Simulation summary

r2SCAN meta-GGA predicts that Co3IrGa4 [I4/mmm] has a mean Bader charge (Co) of -0.23 e, a mean Bader charge (Ir) of -1.27 e and a mean Bader charge (Ga) of 0.49 e.

r2SCAN meta-GGA predicts that Sc₈Ru₂Au [Imm2] has a mean Bader charge (Sc) of 1.30 e, a mean Bader charge (Ru) of -3.60 e and a mean Bader charge (Au) of -3.23 e.

r²SCAN+rVV10 predicts that ZnInGaTe₂S₂ [C2] has a mean Bader charge (Zn) of 0.78 e, a mean Bader charge (In) of 1.07 e, a mean Bader charge (Ga) of 1.00 e, a mean Bader charge (Te) of -0.50 e and a mean Bader charge (S) of -0.92 e.

r2SCAN meta-GGA gives Sr4AgZn3 [Pmm2] a mean Bader charge (Sr) of 1.24 e, a mean Bader charge (Ag) of -1.40 e and a mean Bader charge (Zn) of -1.18 e.

r2SCAN meta-GGA predicts that Sr₃Ca₃Ru₄O₁₄ [P1] has a mean Bader charge (Sr) of 1.61 e, a mean Bader charge (Ca) of 1.59 e, a mean Bader charge (Ru) of 1.82 e and a mean Bader charge (O) of -1.21 e.

r²SCAN+rVV10 predicts that Fr₅KH₆ [C2/m] has a mean Bader charge (Fr) of 0.75 e, a mean Bader charge (K) of 0.80 e and a mean Bader charge (H) of -0.76 e.

r2SCAN meta-GGA predicts that Ca₄Ga₃Ge [Pmm2] has a mean Bader charge (Ca) of 1.35 e, a mean Bader charge (Ga) of -1.27 e and a mean Bader charge (Ge) of -1.61 e.

r²SCAN+rVV10 gives AgMoBrCl₆ [P1] a mean Bader charge (Ag) of 0.64 e, a mean Bader charge (Mo) of 2.13 e, a mean Bader charge (Br) of -0.28 e and a mean Bader charge (Cl) of -0.42 e.

r²SCAN+U+rVV10 gives Cs₂MgNiBr₆ [R3̄m] a mean Bader charge (Cs) of 0.85 e, a mean Bader charge (Mg) of 1.72 e, a mean Bader charge (Ni) of 1.05 e and a mean Bader charge (Br) of -0.74 e.

r2SCAN meta-GGA predicts that CaAl₂Se₂S₂ [Cccm] has a mean Bader charge (Ca) of 1.58 e, a mean Bader charge (Al) of 2.30 e, a mean Bader charge (Se) of -1.51 e and a mean Bader charge (S) of -1.58 e.

r2SCAN meta-GGA predicts that Ag₆Au₅Bi [Cmmm] has a mean Bader charge (Ag) of 0.17 e, a mean Bader charge (Au) of -0.28 e and a mean Bader charge (Bi) of 0.41 e.

r2SCAN meta-GGA predicts that ScZr₄In₅ [P4/mmm] has a mean Bader charge (Sc) of 1.23 e, a mean Bader charge (Zr) of 0.87 e and a mean Bader charge (In) of -0.94 e.

r2SCAN meta-GGA predicts that Li₄CaAs₂ [R3̄m] has a mean Bader charge (Li) of 0.85 e, a mean Bader charge (Ca) of 1.43 e and a mean Bader charge (As) of -2.42 e.

r²SCAN+rVV10 gives Rb₂SrMgBi₂ [Pmc2₁] a mean Bader charge (Rb) of 0.68 e, a mean Bader charge (Sr) of 1.38 e, a mean Bader charge (Mg) of 1.42 e and a mean Bader charge (Bi) of -2.08 e.

r²SCAN+U gives Rb₂CuCo₃F₁₂ [P1̄] a mean Bader charge (Rb) of 0.94 e, a mean Bader charge (Cu) of 1.46 e, a mean Bader charge (Co) of 1.85 e and a mean Bader charge (F) of -0.74 e.

r²SCAN+rVV10 gives Sr₂Au₂Bi [P4/mbm] a mean Bader charge (Sr) of 1.40 e, a mean Bader charge (Au) of -1.06 e and a mean Bader charge (Bi) of -0.68 e.